First-principles data

According to AM05, orthorhombic Ca2Mg2Au4AlGa in C222, no. 21 has a volume per atom of 20.8 Å³/atom.
According to DFT-LDA, orthorhombic Si2CGe in Fmm2, no. 42 has a volume per atom of 15.8 Å³/atom.